r2SCAN+rVV10 run on (11-1)-oriented Si3O3(PO4)2 surface (P1, triclinic) (remark: may be polar) finished: surface energy σ = 1.40 J/m^2
r2SCAN run on (110)-oriented Li7AgCo8C32O32 surface (Cm, monoclinic), non-spin-polarized finished: surface energy σ = 0.14 J/m^2